- trigonal Ti3VC2Sb2 (11-20) (space group P3m1), 6.4 Å slab: r²SCAN+SOC theoretical VBM–CBM gap 0.00 eV
- rock-salt magnesium telluride: LAK theoretical VBM–CBM gap 0.92 eV; vs experimental value: MgTe (phase not stated): band gap 3.49 eV
- tetragonal MgZr3Co2 (1 1 0) (space group P4/mmm), 4.3 Å slab: HSE06 theoretical VBM–CBM gap 0.00 eV
- zinc-blende beryllium polonide: LAK theoretical VBM–CBM gap 1.98 eV